Relaxed structures from a DFT study of the gas-phase protolysis Ru(Me-amd)2(CO)2 + HI → Ru(Me-amd)I(CO)2 + HMe-amd; HMe-amd: N,N'-dimethylacetamidine, Me-amd: N,N'-dimethylacetamidinate

They can include metastable forms and fragments. Learned potentials proposed many of the starting structures.

A free molecule (6 C, 9 H, 1 I, 2 N, 2 O and 1 Ru atoms, singlet), relaxed in ωB97X-D3(BJ):
21
pbc="F F F"
Ru -0.381 1.559 -0.638
C 0.828 -1.261 -1.908
H 1.38 -2.146 -1.55
H 1.478 -0.731 -2.62
H -0.06 -1.617 -2.464
N 0.484 -0.375 -0.822
C 0.065 -0.773 0.379
C 0.103 -2.188 0.875
H -0.641 -2.796 0.337
H -0.115 -2.238 1.949
H 1.093 -2.632 0.692
N -0.419 0.274 1.039
C -0.941 0.257 2.387
H -0.151 0.049 3.13
H -1.751 -0.482 2.518
H -1.359 1.25 2.604
C 1.17 2.42 -0.316
O 2.147 2.968 -0.077
C -0.436 2.324 -2.37
O -0.471 2.773 -3.417
I -2.022 3.364 0.272

The products' complex (10 C, 19 H, 1 I, 4 N, 2 O and 1 Ru atoms, singlet), relaxed in ωB97X-D3(BJ):
37
pbc="F F F"
Ru 0.966 -1.283 -0.701
C -3.152 -1.154 1.661
H -3.708 -0.218 1.828
H -3.718 -1.756 0.938
H -3.109 -1.721 2.606
N -1.839 -0.913 1.09
C -0.782 -0.396 1.745
C -1.045 0.323 3.045
H -2.115 0.419 3.255
H -0.604 1.33 3.02
H -0.575 -0.221 3.878
N 0.415 -0.502 1.25
C 1.5 0.148 1.983
H 1.556 -0.19 3.031
H 2.456 -0.089 1.506
H 1.399 1.246 1.975
C 2.795 1.384 -1.186
H 3.357 1.048 -2.079
H 2.657 2.476 -1.267
H 3.434 1.197 -0.309
N 1.546 0.689 -1.041
C 0.383 1.06 -1.565
C 0.1 2.413 -2.161
H 0.469 2.455 -3.198
H -0.978 2.617 -2.172
H 0.604 3.207 -1.591
N -0.474 0.06 -1.512
C -1.828 0.087 -2.006
H -2.499 0.683 -1.36
H -1.897 0.481 -3.036
H -2.213 -0.943 -2.023
C 2.448 -2.166 0.033
O 3.358 -2.7 0.477
C 1.426 -1.829 -2.428
O 1.692 -2.144 -3.494
I -0.437 -3.584 -0.507
H -1.587 -1.516 0.315

An intermediate (10 C, 19 H, 1 I, 4 N, 2 O and 1 Ru atoms, singlet), relaxed in ωB97X-D3(BJ):
37
pbc="F F F"
Ru 0.938 -0.22 -0.435
C -0.36 2 1.639
H 0.45 2.741 1.561
H -1.117 2.25 0.881
H -0.811 2.053 2.639
N 0.17 0.694 1.327
C 0.183 -0.337 2.073
C -0.29 -0.535 3.47
H 0.559 -0.803 4.117
H -0.986 -1.394 3.463
H -0.783 0.357 3.875
N 0.708 -1.449 1.308
C 1.816 -2.184 1.948
H 1.459 -2.734 2.832
H 2.199 -2.913 1.223
H 2.622 -1.489 2.223
C -2.297 -0.961 -1.044
H -3.157 -0.316 -0.794
H -2.519 -1.489 -1.988
H -2.208 -1.72 -0.253
N -1.063 -0.203 -1.126
C -0.845 0.815 -1.93
C -1.83 1.385 -2.911
H -2.847 1.036 -2.696
H -1.816 2.485 -2.884
H -1.565 1.07 -3.933
N 0.404 1.259 -1.769
C 1.1 2.127 -2.684
H 0.432 2.893 -3.112
H 1.908 2.653 -2.153
H 1.56 1.571 -3.523
C 2.727 0.229 -0.07
O 3.81 0.553 0.108
C 1.45 -1.406 -1.794
O 1.742 -2.141 -2.617
I -1.66 -3.728 1.804
H -0.081 -2.15 1.223

A free molecule (6 C, 9 H, 1 I, 2 N, 2 O and 1 Ru atoms, singlet), relaxed in ωB97X-V:
21
pbc="F F F"
Ru -0.34 1.521 -0.6
C 0.852 -1.226 -1.897
H 1.388 -2.13 -1.558
H 1.504 -0.705 -2.615
H -0.057 -1.552 -2.439
N 0.557 -0.342 -0.793
C 0.094 -0.745 0.389
C 0.06 -2.175 0.848
H -0.711 -2.732 0.291
H -0.166 -2.243 1.921
H 1.029 -2.661 0.658
N -0.363 0.299 1.069
C -0.924 0.258 2.402
H -0.159 -0.004 3.155
H -1.763 -0.455 2.487
H -1.313 1.258 2.644
C 1.19 2.439 -0.332
O 2.155 3.02 -0.124
C -0.437 2.234 -2.359
O -0.5 2.645 -3.421
I -2.094 3.295 0.274
